Simulation summary

| compound | space group | case | functional | result |
|---|---|---|---|---|
| L12 CrNi3 | - | - | r2SCAN | electronic density of states near the Fermi level (within about 0.4 eV) 1.155 states/eV per atom; DOS spin polarization near EF 65.40 %; highest spin moment of any atom 2.659 Bohr magnetons |
| Sr3Al2O6 | I4/mmm | -0.8% biaxial strain in the (001) plane | r2SCAN | out-of-plane strain normal to (001) 0.418 % |
| GaAl2P3 | No. 119 | -2% biaxial strain in the (001) plane | MS-B86bl | energy difference ΔE with respect to the unstrained lattice 6.884 meV atom⁻¹; average of the two in-plane principal stresses (tension taken as positive) -2.688 GPa |
| LaAu2Si2 | No. 139 | - | r2SCAN | formation energy -0.6 eV/atom |